Computed values

We ran DD-PBE0 on H interstitial in amorphous In-Mg-O (In:Mg = 5:1) (145-atom sample no. 1) (remark: a learned potential made the glass; the activation energy is too high, to judge by measurements on In-Ga-Zn oxides) and found that its long-range migration barrier from the deepest site (charge +1) is 1.33 eV.